According to r2SCAN meta-GGA, Fe<sub>5</sub>Ni<sub>7</sub> [C2/m, monoclinic] has a ρ of 8.60 g/cm³, a ΔE vs. competing phases of 46 meV per atom, a cohesive energy (E<sub>coh</sub>) of 4.72 eV per atom and a N(E<sub>F</sub>) of 0.64 per eV per atom. According to r2SCAN meta-GGA, CeNi<sub>2</sub>Al [P6<sub>3</sub>/mmc, hexagonal] has a ρ of 7.07 g/cm³, a ΔE vs. competing phases of 41 meV per atom, a cohesive energy (E<sub>coh</sub>) of 4.71 eV per atom and a N(E<sub>F</sub>) of 0.76 per eV per atom. According to r2SCAN+rVV10, ZrTi2Bi [Cmcm] has a ρ of 7.95 g/cm³, a ΔE vs. competing phases of -46 meV per atom, a cohesive energy (E<sub>coh</sub>) of 4.93 eV per atom and a N(E<sub>F</sub>) of 0.53 per eV per atom. At the r2SCAN meta-GGA level, K2GeF6 [P-3m1] shows a ρ of 3.50 g/cm³, a ΔE vs. competing phases of -67 meV per atom and a cohesive energy (E<sub>coh</sub>) of 4.21 eV per atom. In experiments on K2GeF6 (P-3m1), the density is 3.32 g/cm³. According to r2SCAN+rVV10, Rb<sub>2</sub>Sb<sub>3</sub>Te<sub>6</sub> [C2/m, monoclinic] has a ρ of 5.11 g/cm³, a ΔE vs. competing phases of 36 meV per atom, a cohesive energy (E<sub>coh</sub>) of 2.72 eV per atom and a N(E<sub>F</sub>) of 0.48 per eV per atom. According to r2SCAN meta-GGA, YMgNi4 [F-43m] has a ρ of 6.90 g/cm³, a ΔE vs. competing phases of -41 meV per atom, a cohesive energy (E<sub>coh</sub>) of 4.41 eV per atom and a N(E<sub>F</sub>) of 0.60 per eV per atom. At the DFT (PBEsol) level, AcPd<sub>2</sub>Ge<sub>2</sub> [I4/mmm, tetragonal] shows a ρ of 9.76 g/cm³ and a N(E<sub>F</sub>) of 0.55 per eV per atom. According to r2SCAN meta-GGA, Sr<sub>2</sub>Ni<sub>10</sub>H [Cmmm, orthorhombic] has a ρ of 7.35 g/cm³, a ΔE vs. competing phases of 87 meV per atom, a cohesive energy (E<sub>coh</sub>) of 4.04 eV per atom and a N(E<sub>F</sub>) of 0.78 per eV per atom. At the optB86b-vdW level, NbMoSe<sub>4</sub> [Cm, monoclinic] shows a ρ of 6.69 g/cm³, a ΔE vs. competing phases of 8 meV per atom and a N(E<sub>F</sub>) of 0.46 per eV per atom. At the r2SCAN meta-GGA level, BaPd<sub>3</sub>As [Imma, orthorhombic] shows a ρ of 8.10 g/cm³, a ΔE vs. competing phases of 46 meV per atom, a cohesive energy (E<sub>coh</sub>) of 4.16 eV per atom and a N(E<sub>F</sub>) of 0.28 per eV per atom. At the r2SCAN meta-GGA level, Ho2Pt6B [R-3m] shows a ρ of 17.22 g/cm³, a ΔE vs. competing phases of -24 meV per atom and a N(E<sub>F</sub>) of 0.21 per eV per atom. At the r2SCAN+rVV10 level, Lu<sub>7</sub>Pd<sub>2</sub>Te<sub>2</sub> [Imm2, orthorhombic] shows a ρ of 10.21 g/cm³, a ΔE vs. competing phases of -9 meV per atom, a cohesive energy (E<sub>coh</sub>) of 5.07 eV per atom and a N(E<sub>F</sub>) of 0.75 per eV per atom. According to r2SCAN meta-GGA, CoSi4 [I4/mmm] has a ρ of 4.08 g/cm³, a ΔE vs. competing phases of 131 meV per atom and a N(E<sub>F</sub>) of 0.22 per eV per atom. According to r2SCAN meta-GGA, SrAg<sub>3</sub>F<sub>6</sub> [P2<sub>1</sub>/c, monoclinic] has a ρ of 5.49 g/cm³, a ΔE vs. competing phases of 79 meV per atom and a cohesive energy (E<sub>coh</sub>) of 3.63 eV per atom. At the r2SCAN meta-GGA level, orthorhombic HoFeO<sub>3</sub> shows a ρ of 8.05 g/cm³ and a ΔE vs. competing phases of -4 meV per atom. In the lab, it shows a density of 7.96 g/cm³ (orthorhombic perovskite). At the r2SCAN+rVV10 level, ordered Sn<sub>0.25</sub>Ge<sub>0.75</sub> [P-4m2, tetragonal] shows a ρ of 5.49 g/cm³, a ΔE vs. competing phases of 47 meV per atom, a cohesive energy (E<sub>coh</sub>) of 3.86 eV per atom and a N(E<sub>F</sub>) of 0.02 per eV per atom.